DFT results

formula & symmetry & case & method & remark & result \\
\hline
Mo & Im-3m & ordered alloy with Ag on 1 of 16 Mo sites, neutral Mo15Ag cell of symmetry Pm-3m, in tension along [100], other stresses relaxed & r²SCAN & - & true tensile stress (at 1% tensile strain) 3.16 GPa; true tensile stress (at 2.5% tensile strain) 7.52 GPa; true tensile stress (at 5% tensile strain) 13.8 GPa; true tensile stress (at 7.5% tensile strain) 18.9 GPa; true tensile stress (at 10% tensile strain) 22.3 GPa; true tensile stress (at 11.2% tensile strain) 23.1 GPa \\
ZnTe & F-43m & in tension along [110], other stresses relaxed & RPBE & - & true tensile stress (at 1% tensile strain) 0.55 GPa; true tensile stress (at 2.5% tensile strain) 1.31 GPa; true tensile stress (at 5% tensile strain) 2.47 GPa; true tensile stress (at 7.5% tensile strain) 3.43 GPa; true tensile stress (at 10% tensile strain) 4.22 GPa; true tensile stress (at 12.5% tensile strain) 4.85 GPa \\
ZrO2 & P2_1/c, #14 & baddeleyite cell with a < b < c and β = 99°, tensile strain along [001] under uniaxial-stress conditions & r²SCAN & - & true tensile stress (at 1% tensile strain) 1.90 GPa; true tensile stress (at 2.5% tensile strain) 5.43 GPa; true tensile stress (at 3.8% tensile strain) 8.49 GPa; true tensile stress (at 5% tensile strain) 11.4 GPa; true tensile stress (at 6.2% tensile strain) 13.8 GPa; true tensile stress (at 7.5% tensile strain) 15.5 GPa \\
MgF2 & P4_2/mnm, #136 & rutile-type, [110] uniaxial tension, all other stress components relaxed & PBEsol & - & true tensile stress (at 1% tensile strain) 1.81 GPa; true tensile stress (at 2.5% tensile strain) 4.30 GPa; true tensile stress (at 5% tensile strain) 7.83 GPa; true tensile stress (at 7.5% tensile strain) 10.5 GPa \\
Cu & Fm-3m & ordered alloy with Au on 1 of 16 Cu sites, neutral Cu15Au cell of symmetry Im-3m, in tension along [110], other stresses relaxed & r²SCAN & - & true tensile stress (at 10% tensile strain) 4.21 GPa \\
WC & P-6m2, #187 & isostructural with WC, tensile axis [0001], superposed isotropic pressure held at 8 GPa, remaining stresses relaxed, stress and strain with respect to the hydrostatically compressed crystal & PBEsol & past the first instability in r2SCAN & true tensile stress (at 30% tensile strain) 116.7 GPa; true tensile stress (at 32.5% tensile strain) 115.6 GPa; true tensile stress (at 35% tensile strain) 113.5 GPa \\
W5Si3 & I4/mcm, #140 & structure type W5Si3, tensile axis ∥ [001], other σ_ij = 0 & RPBE & past the first instability in r2SCAN & true tensile stress (at 22.5% tensile strain) 26.5 GPa; true tensile stress (at 25% tensile strain) 27.3 GPa; true tensile stress (at 27.5% tensile strain) 27.9 GPa; true tensile stress (at 30% tensile strain) 28.5 GPa; true tensile stress (at 32.5% tensile strain) 29.1 GPa; true tensile stress (at 35% tensile strain) 29.5 GPa \\
Rh & Fm-3m & in tension along [211], other stresses relaxed & RPBE & past the first instability in r2SCAN & true tensile stress (at 10% tensile strain) 23.9 GPa; true tensile stress (at 12.5% tensile strain) 25.7 GPa; true tensile stress (at 15% tensile strain) 25.9 GPa; true tensile stress (at 17.5% tensile strain) 25.2 GPa \\
HfO2 & Pca2_1, #29 & polar orthorhombic, axes b < c < a, uniaxial tension along [100], other stresses relaxed & PBEsol & - & true tensile stress (at 5.9% tensile strain) 12.8 GPa; true tensile stress (at 6.2% tensile strain) 11.3 GPa; true tensile stress (at 7.5% tensile strain) -2.51 GPa \\
NbC & Fm-3m & in tension along [110], other stresses relaxed & r²SCAN & past the first instability in r2SCAN & true tensile stress (at 10% tensile strain) 37.2 GPa; true tensile stress (at 12.5% tensile strain) 42.7 GPa; true tensile stress (at 15% tensile strain) 46.3 GPa; true tensile stress (at 17.5% tensile strain) 48.1 GPa; true tensile stress (at 20% tensile strain) 49.2 GPa; true tensile stress (at 22.5% tensile strain) 50.4 GPa \\
V2AlC & P6_3/mmc, #194 & MAX phase, uniaxial tension along [2-1-10], all other stress components relaxed & PBEsol & - & true tensile stress (at 1% tensile strain) 3.12 GPa; true tensile stress (at 2.5% tensile strain) 7.45 GPa; true tensile stress (at 5% tensile strain) 13.9 GPa; true tensile stress (at 7.5% tensile strain) 19.2 GPa; true tensile stress (at 10% tensile strain) 23.6 GPa; true tensile stress (at 12.5% tensile strain) 27.0 GPa \\
GaSb & F-43m & in uniaxial strain normal to (110), lateral lattice held & RPBE & - & true tensile stress (at 1.2% tensile strain) 0.93 GPa; true tensile stress (at 3% tensile strain) 2.21 GPa; true tensile stress (at 6% tensile strain) 4.00 GPa; true tensile stress (at 9% tensile strain) 5.43 GPa; true tensile stress (at 12% tensile strain) 6.53 GPa; true tensile stress (at 15% tensile strain) 7.32 GPa \\
NiAl & Pm-3m, #221 & [100] tensile test under a steady hydrostatic tensile preload of 2 GPa, otherwise free to deform, stress and strain zeroed after preloading & RPBE & past the first instability in r2SCAN & true tensile stress (at 40% tensile strain) 26.1 GPa; true tensile stress (at 42.5% tensile strain) 28.1 GPa; true tensile stress (at 45% tensile strain) 29.8 GPa; true tensile stress (at 47.5% tensile strain) 31.2 GPa; true tensile stress (at 50% tensile strain) 32.3 GPa; true tensile stress (at 52.5% tensile strain) 33.1 GPa \\
HfS2 & P-3m1 & 1T polytype, in tension along [10-10], other stresses relaxed & r²SCAN+rVV10 & past the first instability in r2SCAN+rVV10 & true tensile stress (at 15% tensile strain) 15.8 GPa; true tensile stress (at 17.5% tensile strain) 17.1 GPa; true tensile stress (at 20% tensile strain) 17.8 GPa; true tensile stress (at 22.5% tensile strain) 18.1 GPa; true tensile stress (at 25% tensile strain) 18.0 GPa; true tensile stress (at 27.5% tensile strain) 17.5 GPa \\
GaN & P6_3mc, #186 & ordered alloy with Sc substituting for 1 of 8 Ga atoms, wurtzite-type, uncharged Ga7ScN8 cell in space group P3m1, [0001] tensile loading with all other stresses relaxed to zero & RPBE & - & true tensile stress (at 13.8% tensile strain) 22.4 GPa; true tensile stress (at 15% tensile strain) 17.9 GPa \\
Al3Sc & Pm-3m & L12 structure, in tension along [211], other stresses relaxed & RPBE & past the first instability in r2SCAN & true tensile stress (at 17.5% tensile strain) 12.1 GPa; true tensile stress (at 20% tensile strain) 12.7 GPa; true tensile stress (at 22.5% tensile strain) 13.0 GPa; true tensile stress (at 25% tensile strain) 12.9 GPa; true tensile stress (at 27.5% tensile strain) 12.3 GPa \\
InP & P6_3mc, #186 & hexagonal wurtzite, tensile loading parallel to [2-1-10], cell otherwise free to deform & PBEsol & - & true tensile stress (at 15% tensile strain) 8.93 GPa; true tensile stress (at 17.5% tensile strain) 9.55 GPa; true tensile stress (at 20% tensile strain) 9.97 GPa; true tensile stress (at 22.5% tensile strain) 10.1 GPa; true tensile stress (at 23.8% tensile strain) 10.0 GPa \\
Ru & P6_3/mmc, #194 & ordered alloy with Ir substituting for 1 of 16 Ru atoms, cell formula Ru15Ir, SG P-6m2, charge 0, tensile axis [0001], other σ_ij = 0 & r²SCAN & - & true tensile stress (at 11% tensile strain) 44.2 GPa; true tensile stress (at 12.5% tensile strain) 43.7 GPa; true tensile stress (at 15% tensile strain) 42.1 GPa \\
ZrN & Fm-3m, #225 & relaxed [111] tensile loading at a fixed hydrostatic pressure of 4 GPa, with the pressurized crystal as the stress and strain reference & PBEsol & - & true tensile stress (at 15% tensile strain) 49.0 GPa; true tensile stress (at 17.5% tensile strain) 56.6 GPa; true tensile stress (at 20% tensile strain) 63.6 GPa \\
BeSe & F-43m, #216 & tensile loading in the [111] direction, uniaxial stress state & r²SCAN & - & true tensile stress (at 1% tensile strain) 1.60 GPa; true tensile stress (at 2.5% tensile strain) 3.87 GPa; true tensile stress (at 5% tensile strain) 7.29 GPa; true tensile stress (at 7.5% tensile strain) 10.1 GPa; true tensile stress (at 10% tensile strain) 12.0 GPa; true tensile stress (at 12.5% tensile strain) 12.7 GPa \\
W & Im-3m, #229 & ordered alloy with Te substituting for 1 of 16 W atoms, W15Te (Pm-3m), neutral cell, [100] uniaxial tension with lateral and shear stresses relaxed & RPBE & - & true tensile stress (at 1% tensile strain) 2.80 GPa; true tensile stress (at 2.5% tensile strain) 6.58 GPa; true tensile stress (at 5% tensile strain) 11.9 GPa; true tensile stress (at 7.5% tensile strain) 16.2 GPa; true tensile stress (at 10% tensile strain) 19.2 GPa; true tensile stress (at 12.5% tensile strain) 20.5 GPa \\
SiO2 & P41212 & α-cristobalite structure, in tension along [100], other stresses relaxed & RPBE & - & true tensile stress (at 33.8% tensile strain) 41.5 GPa \\
InAs & F-43m & under a constant hydrostatic tension of 2 GPa, in tension along [100], other stresses relaxed, stress and strain counted from the hydrostatic state & RPBE & - & true tensile stress (at 15% tensile strain) 6.55 GPa; true tensile stress (at 17.5% tensile strain) 7.43 GPa; true tensile stress (at 20% tensile strain) 8.18 GPa; true tensile stress (at 22.5% tensile strain) 8.81 GPa; true tensile stress (at 25% tensile strain) 9.27 GPa; true tensile stress (at 27.5% tensile strain) 9.59 GPa \\
CoFe & Pm-3m, #221 & tensile loading in the [110] direction, uniaxial stress state & r²SCAN & past the first instability in PBEsol & true tensile stress (at 15% tensile strain) 34.8 GPa; true tensile stress (at 17.5% tensile strain) 37.7 GPa; true tensile stress (at 20% tensile strain) 39.8 GPa; true tensile stress (at 22.5% tensile strain) 41.1 GPa; true tensile stress (at 25% tensile strain) 39.6 GPa \\
RuSi & Pm-3m, #221 & one-dimensional strain normal to (111), laterally clamped & RPBE & past the first instability in r2SCAN & true tensile stress (at 27% tensile strain) 29.6 GPa; true tensile stress (at 30% tensile strain) 29.8 GPa; true tensile stress (at 33% tensile strain) 30.0 GPa; true tensile stress (at 36% tensile strain) 30.2 GPa; true tensile stress (at 39% tensile strain) 30.3 GPa; true tensile stress (at 42% tensile strain) 30.4 GPa \\
CdSe & P6_3mc, #186 & hexagonal wurtzite, tensile loading parallel to [2-1-10], cell otherwise free to deform & RPBE & - & true tensile stress (at 15% tensile strain) 4.28 GPa; true tensile stress (at 17.5% tensile strain) 4.61 GPa; true tensile stress (at 20% tensile strain) 4.84 GPa; true tensile stress (at 22.5% tensile strain) 4.99 GPa; true tensile stress (at 25% tensile strain) 5.08 GPa; true tensile stress (at 27.5% tensile strain) 5.07 GPa \\
Ni3Sn4 & C2/m, #12 & Ni3Sn4-type, b < c < a setting, monoclinic angle β = 105°, [100] uniaxial tension under relaxed lateral and shear stresses & r²SCAN & - & true tensile stress (at 13.1% tensile strain) 12.4 GPa; true tensile stress (at 13.8% tensile strain) 12.4 GPa; true tensile stress (at 14.1% tensile strain) 11.9 GPa; true tensile stress (at 14.4% tensile strain) 8.99 GPa; true tensile stress (at 15% tensile strain) 8.56 GPa \\
Re & P6_3/mmc, #194 & tensile loading in the [10-10] direction, uniaxial stress state & PBEsol & in r2SCAN the structure is unstable, or nearly so, even before it's strained & true tensile stress (at 1% tensile strain) 4.83 GPa; true tensile stress (at 2.5% tensile strain) 11.4 GPa; true tensile stress (at 5% tensile strain) 20.7 GPa; true tensile stress (at 7.5% tensile strain) 27.8 GPa; true tensile stress (at 10% tensile strain) 33.3 GPa; true tensile stress (at 12.5% tensile strain) 38.2 GPa \\